Calculated properties

hydrogenated amorphous carbon (a-C:H, 36 at.% H, C96H54 cell), reaction C-C + HBr → C-Br + H-C of one molecule with one C-C bond, at one 1.58 Å bond picked for a low transition state, with the attacked C bonded to 1 H and 2 C, and the leaving C to 4 C at angles of 91°, 113° and 133° to the bond | r2SCAN+rVV10 (remark: the glass is a bond-switching model; the search may have missed a lower form) | zero-point vibrational energy correction to the reaction energy (isolated molecule and bare glass as reactants): 0.20 eV
protonolysis reaction W(OH)3Cl2(g) + H2O(g) → W(OH)4Cl(g) + HCl(g) | CCSD(T)//ωB97X-D3(BJ) (remark: the same calculation in ωB97M-V missed its lab check on activation energies; a structure keeps a stray imaginary mode; strong spin-orbit coupling is left out; its basis overbinds saddles with such heavy atoms, so the barrier is probably too low) | enthalpy barrier at 298 K with respect to the free reactants on the doublet potential energy surface: 14.8 kJ/mol
extra oxygen atom in an interstitial position near the SiO2/SiC(11-20) boundary (4H polytype), 0.8 Å from interface 1 in a-SiO2, bonded to 2 Si for q = 0 and to 2 Si for q = -2 | r2SCAN (remark: one site in one model; a metastable level in HSE06; its rebonding leaves an atom further out short of a bond; the defect moves or rebonds away from this site; its depth differs with its charge; the same calculation in HSE06 missed its lab check) | (0/-1) charge transition level above the VBM of 4H-SiC: 1.53 eV
monoclinic HfO2 (P2_1/c), complex of a Sc substitutional on Hf and a Cu interstitial defect (Sc_Hf–Cu_i), μ_tot(q = 0) = 0 μB, μ_tot(q = -1) = 1 μB, q = 0 in a metastable atomic configuration | HSE06 (remark: one charge is never the lowest (negative U); from an extrapolated curve; such barriers missed their lab check, and real ones can be far lower) | classical electron capture barrier at charge 0 from the configuration coordinate diagram: 0.07 eV | Marcus-theory energy barrier to electron capture, initial charge 0: 0.07 eV
CH3CH2I* → C2H5* + I* on Ru(0001) already carrying 5.9 × 10¹⁴ Cl adatoms/cm², supercell area of 1.02 nm² | harmonic transition-state theory on RPBE//rev-vdW-DF2 | lg(k_fwd/s⁻¹) at 200 °C: -0.8 | lg(k_fwd/s⁻¹) at 300 °C: 1.5 | lg(k_fwd/s⁻¹) at 400 °C: 3.2 | log10(k_rev/s⁻¹) at 300 °C, per site at unit coverages: -2.4
surface dissociation step CH3CH(CH3)NCHCNC(CH3)CH3* + * → CH3CH(CH2)NCHCNC(CH3)CH3* + H* on Co/Si-terminated CoSi2(110) | RPBE//rev-vdW-DF2 (remark: not checked against measurements) | reaction energy relative to isolated adsorbed species, without coadsorbate interactions: 0.10 eV
product complex of the gas-phase ligand exchange Cu(iPr-amd) + BCl3 → CuCl + BCl2N(C(CH3)(NCH(CH3)2))(CH(CH3)2), singlet; iPr-amd: N,N'-diisopropylacetamidinate | ωB97X-D3(BJ) | r_B–N (bond formed during the reaction): 1.56 Å | Mayer bond index of the B-N bond that the reaction creates: 1.71
gas-phase dissociative ionization e⁻ + BMe2Ph → BMePh + CH3⁺ + 2 e⁻ | r2SCAN-D4//ωB97X-D3(BJ) (remark: not checked against measurements) | thermochemical onset at 0 K: 14.22 eV
indium- and yttrium-codoped wurtzite AlN, with 12.5% and 12.5% of cation sites occupied, respectively, fully relaxed, single Al36In6Y6N48 SQS | HSE06 on r2SCAN+rVV10 geometries (remark: this method missed its lab check) | computed bandgap energy (counting any defect levels): 3.9 eV
bare hexagonal La2O3(0001), F atom (bonded to 3 La of the surface) of reacted HF (split into F (on La) and H (on O)), coverage 0.83 per nm² | r2SCAN ΔSCF on r2SCAN+rVV10 geometries (remark: not checked against measurements; other products may be lower; a little less sure, as it converged slowly) | F 1s binding energy shift relative to F bonded to H in gas-phase HF: -6.31 eV | final-state relaxation contribution to the F 1s chemical shift from fluorine bonded to hydrogen in the free HF molecule: -3.83 eV
gas-phase dissociation SePhCl → SeCl + Ph | B2GP-PLYP-D3(BJ)//ωB97X-D3(BJ) (remark: not checked against measurements) | bond dissociation energy at 0 K: 3.16 eV
the gas-phase dissociative ionization e⁻ + GeMe2(NMe2) → GeMe2 + NMe2⁺ (rearranged) + 2 e⁻ | CCSD(T)//ωB97X-D3(BJ) (remark: not checked against measurements; a structure keeps a stray imaginary mode) | thermochemical onset at 0 K: 7.82 eV
amorphous In-Zn oxide (In:Zn = 1:1), O atom (bonded to 1 In and 2 Zn; 3.40 Å from the defect) at an O vacancy with one H 4.2 Å away (charge +1; as H on metal; the missing O was bonded to 3 In and 1 Zn; the metals nearest to the vacant site are In at 2.0 Å, In at 2.3 Å, In at 2.5 Å, Zn at 2.6 Å and Zn at 2.6 Å) | LAK on r2SCAN geometries (remark: such values missed their lab check; a learned potential made the glass) | C_Q (e²qQ/h) of ¹⁷O: 2.84 MHz
Zn_6/O-TiN(111) (full O layer on the next N sites), lowest-energy structure found, unreacted with the surface | PBEsol (remark: the same calculation in r2SCAN+rVV10 missed its lab check; a larger cell may hold a lower, longer shape; an idealized termination) | cluster binding energy per atom vs. separated adatoms on the surface (positive = bound): 0.81 eV | ΔE for detaching one adatom to infinite separation on the surface: 0.98 eV | per-atom energy with the bulk metal as zero: 0.71 eV | average binding energy per atom of the supported cluster, free-atom reference (positive = bound): 0.87 eV | energy to split into supported clusters of 4 and 2 atoms: 0.57 eV | energy to split into supported clusters of 3 and 3 atoms: 0.33 eV
HfSiO4 (I41/amd), B on Si's site next to Y on Hf's site, in its lowest form at each charge | r2SCAN (remark: not checked against measurements) | (0/-1) charge transition level above the VBM: 0.45 eV | pressure dependence of the (0/-1) level above E_V, d(E_T − E_V)/dP: -16 meV/GPa | pressure coefficient of the (0/-1) transition level relative to the conduction band, as depth below the CBM: 41 meV/GPa
4H-SiC (P63mc) with N on 0.781% of the Si sites (3.8×10²⁰ cm⁻³), periodic array of neutral dopants, site beside 4 C (quasi-cubic), at the undoped r2SCAN lattice, site symmetry m, no spin-orbit coupling | TASK on r2SCAN geometries (remark: not checked against measurements; another form is close in energy, and other methods may prefer it) | shift of the lowest minority-spin VBM-derived level upon doping: -0.080 eV | spectral weight of the lowest-lying minority-spin level derived from the valence-band edge: 22 % | energy of the second-lowest minority-spin VBM-derived level relative to the undoped VBM: -0.039 eV | spectral weight of the 2nd-lowest sublevel of the split VB edge for minority spin: 11 % | shift of the third-lowest sublevel of the split valence band maximum upon doping, minority-spin channel: 0.008 eV | relative spectral weight of the third-lowest level of the split VB edge, minority spin: 49 %
amorphous mixed oxide of indium, gallium and zinc in the atomic proportions 1:3:6, O atom (bonded to 1 Ga and 2 Zn; 2.38 Å from the defect) at an O vacancy (charge +2; the missing O was bonded to 2 Ga and 1 Zn; nearest metals Ga at 1.8 Å, Zn at 1.9 Å, Ga at 2.7 Å, In at 3.1 Å and Zn at 3.1 Å) | HSE06 on r2SCAN geometries (remark: such values missed their lab check; a learned potential made the glass) | C_Q (e²qQ/h) of ¹⁷O: -4.51 MHz
N substituting for O near the SiO2/GaN interfaces on both polar faces, 6.0 Å deep in a-SiO2 on N-face GaN (000-1), interface 2, 2 Si neighbours | r2SCAN (remark: one site in one model; includes a wider rearrangement of the stack; not converged with the cell's size; the same calculation in HSE06 missed its lab check) | (+2/0) charge transition level above the VBM of GaN: 0.58 eV
substitutional C on an outer-layer N site of a free-standing WSi2N4 monolayer | dielectric-dependent range-separated hybrid r2SCAN (remark: a shallow level, mostly set by the cell's size; depends on the cell's size; such values missed their lab check) | (0/-1) charge transition level above the VBM: 0.81 eV | (0/-1) charge transition level below the CBM: 2.45 eV | (0/-1) charge transition level relative to the vacuum level: -4.98 eV
fluorinated monoclinic ZrO2(-111) surface at a F coverage of 18.0 nm⁻², reaction Zr(dmae)2* + F* + Hdmae(g) → Zr(dmae)3* + HF(g) (dmae = 2-dimethylaminoethoxide) at a top Zr atom (originally bonded to 6 F; already out on the surface, 6.4 Å from its lattice site), rebuilt surface geometry, in-plane cell area 1.33 nm² | r2SCAN+rVV10 (remark: not checked against measurements; crowded by its periodic images; includes a rearrangement of the surface; the surface has many rebuilt forms, and lower ones may exist; the surface is metastable, as it has a lower form) | reaction energy of ligand uptake: 0.18 eV
wurtzite GaN (P63mc), P on N's site next to P on N's site, charge +1, spin 1/2, about Cs symmetry, nucleus: Ga with 3 N at 1.92 to 1.93 Å and 1 P at 2.24 Å, 2.24 Å from the atom with the most spin, mean of 2 alike | PBEsol on HSE06 geometries (remark: this charge is never the stable one; the isotropic part lacks core polarization) | A_iso(⁶⁹Ga): -19.4 MHz | ⁶⁹Ga anisotropic hyperfine parameter b (A∥ = a + 2b): -1.01 MHz
wurtzite ZnO, Ru substitutional on Zn (Ru_Zn), overall spin moment 1 μB when the defect charge is +3, 0 μB when it is +2 | DD-r2SCAN (remark: such values missed their lab check) | vertical PL energy, conduction band electron captured by the defect at q = +3: 1.85 eV | vertical optical ionization energy, hole to the valence band, initial charge state +3: 1.50 eV
the reaction Mo((CH3)3CN)2(N(CH3)2)2* → Mo(CH3C(CH2)(CH3)N)((CH3)3CN)(N(CH3)2)2* + H* on Mo(321) precovered with 3.0 N(CH3)2 per nm², 1.67 nm² cell | r2SCAN+rVV10//rev-vdW-DF2 (remark: the same calculation in rev-vdW-DF2 missed its lab check on clean surfaces' barriers; it binds differently on the clean surface; the top lies below the separated reactants or products) | difference in gas-referenced transition-state energy between the covered and clean surfaces (covered − clean): 3.93 eV
SiO2 on Si0.5Ge0.5(001) coherently strained to Si, Si dangling bond (backed by two Si and one Ge, a centre of the Pb family) near the interface, 0.9 Å into the Si0.5Ge0.5 from interface 1, total charge 0, reaction: Si• + NH3 → Si-NH2 + H | RPBE + transition-state theory with a kT/h prefactor (remark: one path at one site in one model; the bonds that change differ from those named; the released atom ends up bonded, not free; may include a change elsewhere in the stack; the products have a lower arrangement; not checked against measurements) | log10 of the ZPE-corrected reverse rate constant in s⁻¹ at 125 °C: 8.5 | log10 of the ZPE-corrected reverse rate constant in s⁻¹ at 400 °C: 10.5